{"formula": "single O vacancy near where Al2O3 meets the In-terminated (001) face of InP", "case": "5.8 Å into the amorphous Al2O3 from interface 2, the lower cation-terminated (001) face of InP against Al2O3, at a site bonded to 3 Al", "xc": "HISS", "remark": "one site in one model; the same calculation in HSE06 missed its lab check", "transition level above valence band of InP (+1/0) [eV]": 1.43}
{"formula": "interstitial H near the interface of pseudomorphic In0.5Ga0.5As on InP(001)", "case": "1.1 Å into the InP from interface 1, bonded to 1 P at charge +1, bonded to 2 In at charge -1", "xc": "HSE", "remark": "one site in one model; one charge is only metastable; its depth differs with its charge; this method missed its lab check", "transition level above valence band of InP (+1/-1) [eV]": 1.27, "transition level below conduction band of InP (+1/-1) [eV]": 0.05}